DFT results

When BaCa4Te3Se2 in Cm (+1.2% biaxial strain in the (010) plane) is calculated with HSE06 (remark: doubtful), the mean electron effective mass is 0.38 m_e. When Y5LiIn4 in P4/mmm is calculated with MN15-L, the density of states within about 0.2 eV of the Fermi level is 0.721 states/eV per atom. When LaCu3Sb2 in P-3m1 is calculated with r2SCAN, the volume is 20 Å³/atom. When MgCd3Se3Te in Amm2 is calculated with r2SCAN, the lowest optical phonon at the zone centre (negative if imaginary) is 30.47 cm⁻¹. When MgZn3Hg2Te6 in C2 (+1.6% biaxial strain in the (001) plane, other dimensions held) is calculated with GLLB-SC, the calculated band gap is 1.1 eV. When scheelite calcium tungstate is calculated with LC-ωPBE, the calculated band gap is 11.2 eV. We ran r2SCAN on InAl4P4Sb in R3m (+1% biaxial strain in the (0001) plane) and found that its mean electron effective mass is 0.36 m_e. We ran r2SCAN on AuAg8 in I4/mmm (+1.5% biaxial strain in the (001) plane) and found that its strain normal to the (001) plane is -2.152 %.